Calculated properties

crystal & space group & system & method & result \\
\hline
NiZn$_{2}$Ba & R$\bar{3}$m, no. 166 & - & HSE12s+SOC & electronic density of states near the Fermi level (within about 0.2 eV) 0.551 states/eV per atom; average band velocity magnitude at E$_{F}$ 5.428 10⁵ m/s \\
BiVNbTi & I4/mmm, no. 139 & (100) in-plane biaxial strain of +0.5% & DFT-LDA & electronic density of states near the Fermi level (within about 0.2 eV) 0.811 states/eV per atom \\
VRu2 & Immm & -0.8% biaxial strain in the (100) plane & OFR2 & electronic density of states near the Fermi level (within about 0.2 eV) 1.351 states/eV per atom; average band velocity magnitude at E$_{F}$ 3.349 10⁵ m/s; elastic strain energy 2.670 meV atom⁻¹; half-trace of the in-plane stress tensor (compression negative) -3.634 GPa \\
HfZrMoAu & F-43m & - & optB88-vdW & electronic density of states near the Fermi level (within about 0.2 eV) 0.765 states/eV per atom; average band velocity magnitude at E$_{F}$ 4.304 10⁵ m/s \\